{"compound": "silicon", "system": "Se_Si-Bi_Si associate, charge 0, spin 1/2, about C3v symmetry, nucleus: Si with 3 Si at 2.33 to 2.34 Å and 1 Se at 2.44 Å, with the most spin, mean of 3 alike", "method": "PBEsol on HSE06 geometries", "remark": "probably depends on the cell's size; the isotropic part lacks core polarization", "isotropic ²⁹Si hyperfine coupling a [MHz]": -12.0, "axial ²⁹Si hyperfine coupling b (A∥ = a + 2b) [MHz]": -8.95}